| crystal | symmetry | theory | calculated band gap [eV] |
|---|---|---|---|
| lithium strontium orthosilicate | P3121, no. 152 | HSE | 6.47 |
| AcHO | F-43m | HSE | 4.87 |